First-principles data

Crystal & Symmetry & System & Theory & net spin moment [Bohr magnetons per atom] \\
\hline
ZrFe$_4$Au & F$\bar{4}$3m & -1.5% biaxial strain in the (001) plane, other dimensions held & r2SCAN+rVV10 & 1.52 \\
VRh & Pm$\bar{3}$m & on the lattice of VCo & LDA & 0.42 \\